Simulation summary

amorphous oxide with a metal composition of In:Ga:Zn = 1:3:6, Zn atom (bonded to 4 O; 3.44 Å from the defect) at an O vacancy holding one H (charge +1; as H on metal; the missing O was bonded to 1 Ga and 3 Zn; nearest metals Ga at 1.7 Å, Zn at 2.0 Å, Zn at 2.1 Å, Zn at 2.6 Å and Zn at 3.4 Å); r²SCAN (remark: not checked against measurements; a learned potential made the glass; without the cell's charged background, about 0.2 eV higher per unit of positive charge; with the core hole its sign may differ); initial-state Zn 1s core-level shift (CLS) from the mean Zn binding energy in the defect-free film: -0.10 eV; initial-state ΔBE(Zn 1s) vs. the same atom without the defect: 0.13 eV
aminated monoclinic HfO2(001), with 3.8 bridging NH2 and 3.8 bridging OH per nm², reaction N-H* + ZnEt2 → N-ZnEt* + C2H6 (first ligand exchange), lateral cell size 1.06 nm²; transition-state theory on HSE06-D3(BJ)//r²SCAN+rVV10 (remark: r2SCAN+rVV10 missed its lab check on barriers); log10 of the reaction rate per free site (s⁻¹) from the gas phase at 1 Torr and 200 °C: -1.6; log10 of the reaction rate per free site (s⁻¹) from the gas phase at 1 Torr and 300 °C: -1.1; log10 of the reaction rate per free site (s⁻¹) from the gas phase at 1 Torr and 400 °C: -0.7; log10 of the first-order rate constant in s⁻¹ for barrier crossing from the adsorbed state at 100 °C: -4.7; log10 of the first-order rate constant in s⁻¹ for barrier crossing from the adsorbed state at 200 °C: -0.8; log10 of the first-order rate constant in s⁻¹ for barrier crossing from the adsorbed state at 300 °C: 1.7
Ni2Al3 (P-3m1), Sn migration by the vacancy mechanism, on Al's site, paired with a vacancy of Al, rich limits set by the pure elements or spontaneous vacancies, ignoring other compounds; RPBE on r²SCAN geometries (remark: the same calculation in r2SCAN missed its lab check; an upper bound; diffusion in real samples may be far faster); activation energy of diffusion with equilibrium vacancies, Ni-rich: 2.38 eV; activation energy of diffusion with equilibrium vacancies, Al-rich: 3.38 eV
Al(N(CH3)2)2F on D023-ZrAl3(110), Al-terminated; r²SCAN+rVV10//rev-vdW-DF2 (remark: the same calculation in rev-vdW-DF2 missed its lab check); binding energy to the surface (negative if bound): -3.34 eV; ΔE_form, energy zero set by solid Al and CH4, NH3, HF and H2 gases: -0.90 eV
cleavage of the Si–O bond by aqueous F⁻ in the Si(OH)F2-OSiH3 cluster model of SiO2, 4 additional explicit water molecules, 1 M etchant, associative mechanism; DLPNO-CCSD(T)/CBS//B3LYP-D4 plus ωB97M-V/SMD solvation (remark: this method missed its lab check); Gibbs free energy of the reactant complex relative to the separated reactants at 25 °C: 14.6 kJ mol⁻¹; Gibbs free energy of the first intermediate (adduct) relative to the separated reactants at 25 °C: -13.8 kJ mol⁻¹; Gibbs free energy change ΔG on going from the separated reactants to the second TS (Si–O bond formation) at 25 °C: 14.8 kJ mol⁻¹; Gibbs free energy of the second intermediate (adduct) relative to the separated reactants at 25 °C: 18.9 kJ mol⁻¹; G_rel of the 3rd TS (2 H transfers, T = 25 °C, separated reactants as reference): 62.3 kJ mol⁻¹; relative Gibbs energy of intermediate 3 (adduct, 25 °C, separated reactants = 0): 60.8 kJ mol⁻¹
initially bare rutile TiO2(110), after replacing 5.2 O per nm² by 2 Br each, removal of one surface atom as TiBr4(g), 1.15 nm² cell; r²SCAN+rVV10 (remark: not checked against measurements; a rebuilt layer, which a real surface needn't reach; an upper bound; sensitive to the slab's thickness); removal energy at the easiest site found, with any ligands taken from the surface: 2.33 eV
CH3* → CH2* + H* on Si-terminated PtSi(011) (b < a < c) with 15.8 Si nm⁻² preadsorbed, lateral cell area: 1.58 nm²; harmonic transition-state theory on optB88-vdW//rev-vdW-DF2 (remark: the same calculation in rev-vdW-DF2 missed its lab check on clean surfaces' barriers; the surface itself rearranges; the layer rearranges into a lower form than its reference; the barrier may be too high, as the path starts above the reactants' lowest state; the search may have missed a lower arrangement of the layer); log10 of the forward rate constant in s⁻¹ at 200 °C: -10.9; log10 of the forward rate constant in s⁻¹ at 300 °C: -6.8; log10 of the forward rate constant in s⁻¹ at 400 °C: -3.9
amorphous In-Ga-Zn oxide (In:Ga:Zn = 1:1:2), O atom (bonded to 1 In, 1 Ga and 2 Zn; to 1 In, 1 Ga and 1 Zn without the defect; 2.96 Å from the defect) at an O vacancy holding two H (charge +2; as one H on metal and a hydroxyl; the missing O was bonded to 1 Ga and 2 Zn; nearest metals Ga at 1.9 Å, Zn at 2.0 Å, Zn at 2.5 Å, Ga at 3.3 Å and Zn at 3.4 Å); r²SCAN (remark: not checked against measurements; a learned potential made the glass; without the cell's charged background, about 0.2 eV higher per unit of positive charge; with the core hole its sign may differ); initial-state O 1s core-level shift (CLS) from the mean O binding energy in the defect-free film: -0.02 eV; initial-state ΔBE(O 1s) vs. the same atom without the defect: 0.20 eV
gas-phase abstraction Ru(PhEt)(chd) + F → Ru(cyclo[CH2CHCHCHCHCH])(PhEt) + HF, PhEt: ethylbenzene, chd: 1,3-cyclohexadiene; PBE0-D3(BJ)//ωB97X-D3(BJ) (remark: the same calculation in ωB97M-V missed its lab check on activation energies); activation enthalpy at 298 K relative to the separated reactants on the doublet surface: -169.4 kJ mol⁻¹
α-cristobalite SiO2(101) with 4.9 single silanols per nm², reaction O-H* + SiH3(NEt2) → O-SiH3* + HNEt2 (first ligand exchange), 1.63 nm² cell; r²SCAN+rVV10; zero-point vibrational energy (ZPVE) correction to the barrier from the adsorbed state: 0.07 eV; vibrational zero-point contribution to the saddle-point energy relative to the reactants at infinite separation: 0.07 eV; zero-point energy correction to the adsorption energy before reaction: 0.00 eV; ZPE(separated products) − ZPE(separated reactants): 0.03 eV
B_i at the C54-TiSi2(001)/TiN(111) CSL interface (N-terminated TiN), 1.38 nm² per solute atom, 7:19 coincidence of surface unit cells, 4.2° in-plane rotation, strain in TiN of -3.1% and -3.6%, a-axis shortest and c-axis longest; RPBE (remark: the same calculation in r2SCAN missed its lab check; an idealized interface, with no sites tried inside the TiN; may depend strongly on the coverage; the host has moments that may be an artifact; the conductor would break within itself first; the fracture surfaces are metastable); ΔW_sep per solute atom (Rice-Wang), solute on the TiN fracture surface, negative for embrittlement: -2.40 eV
Ge(100)-(2×1), with one H on each dimer atom, reaction Ge-H* + BCl3 → Ge-Cl* + BHCl2 (ligand's swap with surface hydrogen), 1.28 nm² cell; ωB97M-V//r²SCAN+rVV10 with a CCSD(T) cluster correction (remark: not checked against measurements); reactant adsorption energy (negative if bound): -0.23 eV; E(separated products) − E(separated reactants): -0.07 eV; energy of reaction from isolated reactants to adsorbed products, before any product desorbs: -0.39 eV; product desorption energy: 0.32 eV
rutile SnO2 (P42/mnm), N on O's site next to N on O's site, charge +2, spin 1, about C1 symmetry, nucleus: Sn with 5 O at 2.01 to 2.08 Å and 1 N at 2.24 Å, 2.93 Å from the atom with the most spin; HSE (remark: the isotropic part lacks core polarization); isotropic ¹¹⁹Sn hyperfine coupling constant A_iso: -440 MHz; axial component b of the tin-119 hyperfine tensor (A∥ = A_iso + 2b): -26.3 MHz
diamond cubic Si (Fd-3m), Bi on Si's site next to Pt on Si's site, in its lowest form at each charge; r²SCAN (remark: the spin is unsure); transition level ε(+1/0) measured from the VBM: 0.33 eV; shift per unit pressure of the (+1/0) defect level measured from the valence band edge, E_T − E_V: -2 meV/GPa; pressure coefficient of the energy separation from the (+1/0) level up to the CBM: -16 meV/GPa
amorphous oxide with a metal composition of In:Ga:Zn = 1:2:1, Ga atom (bonded to 4 O; 3.32 Å from the defect) at interstitial H (charge +1; as a hydroxyl; nearest metals Ga at 2.4 Å, Zn at 2.6 Å, Ga at 2.7 Å, Ga at 3.3 Å and In at 3.4 Å); r²SCAN (remark: such values missed their lab check; a learned potential made the glass; the sign means little, as η is near 1); ⁷¹Ga quadrupole coupling constant (C_Q): -11.4 MHz; electric field gradient asymmetry parameter: 0.98
amorphous In-Ga-O with In:Ga = 1:5, O atom (neighbours Ga at 1.87 Å (which has 5 O), Ga at 1.94 Å (5 O), In at 2.08 Å (5 O)), no defects, quench #6, broadening = 1 eV, energy calibrated to expt. ZnO peak; r²SCAN with half a core hole (remark: such values missed their lab check; a learned potential made the glass); O K-edge absorption onset at a cross section of 0.25 Mb: 531.72 eV; E_centroid (O K-edge XAS, 528–548 eV): 539.28 eV; 1st peak energy in O K-XANES (of 4 peaks): 533.5 eV; O K-edge XAS peak position (peak 2 of 4): 536.9 eV; oxygen K-edge NEXAFS peak position (3rd peak out of 4): 538.9 eV; O K-edge XANES peak energy (peak 4 of 4): 541.0 eV
single palladium adatom at the B-type step edge, with its triangular microfacet, on hafnium (0001); r²SCAN+rVV10 (remark: this method missed its lab check on metal adatoms; the slab's magnetism may be an artefact); E_ads(step foot) relative to the gas-phase atom (negative = exothermic): -5.872 eV
amorphous Ga-Zn oxide (Ga:Zn = 1:2), Zn atom (bonded to 4 O at 1.87 to 2.16 Å), defect-free, quenched sample 4; r²SCAN with semicore states (remark: such values missed their lab check; a learned potential made the glass); nuclear quadrupole coupling constant C_Q of ⁶⁷Zn: 28.7 MHz
interfacial Mg in the Ru(0001)/N-TiN(111) coincidence interface (N-terminated TiN), 1 solute per 1.01 nm², 16:13 surface unit cell match, twist angle 13.9°, TiN strain 0.3% and 0.3%; GGA-PBEsol (remark: the same calculation in r2SCAN missed its lab check; an idealized interface, with no sites tried inside the TiN); solute-induced change in the work of separation per solute atom in the Rice-Wang model, solute on the Ru side after fracture (negative = embrittling): 0.39 eV
CF3C(O)CC(CF3)O adsorbed on η2-CuAl(001) terminated by Al and Cu (axes b < c < a); rev-vdW-DF2; nearest surface Al distance from adsorbate O: 1.80 Å; nearest surface Al distance from adsorbate C: 2.10 Å; d_max(O-C) within the adsorbate: 1.32 Å; largest C-C bond length inside the adsorbate: 1.54 Å; d_max(C-F) within the adsorbate: 1.37 Å
BN (P6_3/mmc), hexagonal layered structure, (10-10) plane sheared in [-12-10], with the other stresses fully relaxed; HSE06 on r²SCAN+rVV10 geometries (remark: past the first instability in r2SCAN+rVV10; on a coarse k-mesh that may miss the band edges); E_g at the r2SCAN+rVV10 peak stress: 2.77 eV
beta-SiC, boron-for-silicon substitution next to a missing silicon atom, 3C polytype, charge -1, spin 1, about Cs symmetry, nucleus: C with 3 Si at 1.84 to 1.85 Å, 3.4 Å from the atom with the most spin, mean of 2 alike; HSE (remark: the ground state is unsure; may be spin-contaminated); principal ¹³C hyperfine coupling constant of smallest magnitude: 26.7 MHz; middle principal component of the carbon-13 HFC tensor (ordered by magnitude): 27.3 MHz; principal ¹³C hyperfine coupling constant of largest magnitude: 116 MHz; core-polarization contribution to the ¹³C isotropic hyperfine coupling constant: -34.0 MHz
OH-terminated m-ZrO2(-111) (4.5 bridging OH nm⁻²), N atom (bonded to 2 C and Sn, and to Zr of the surface; one of 2 alike) of intact adsorbed Sn(NMe2)4, adsorption density 0.75 nm⁻²; r²SCAN on r²SCAN+rVV10 geometries (remark: a bond of the surface opens); ground-state QTAIM charge of N: -1.24 e; Bader charge on N in the core-hole state, including the charge of the hole: -1.18 e; adsorbate's uptake of Bader electrons in response to core ionisation (overstates the charge transfer): 0.19; CLS_max − CLS_min for N 1s over like atoms (initial state): 0.19 eV
amorphous oxide with a metal composition of In:Ga:Zn = 1:4:1, O atom (bonded to 3 Ga; 3.45 Å from the defect) at interstitial H (charge +1; as a hydroxyl; nearest metals Ga at 2.5 Å, Ga at 2.5 Å, Ga at 2.8 Å, Ga at 2.8 Å and In at 3.0 Å); HSE06 on r²SCAN geometries (remark: such values missed their lab check; a learned potential made the glass); C_Q (e²qQ/h) of ¹⁷O: 6.42 MHz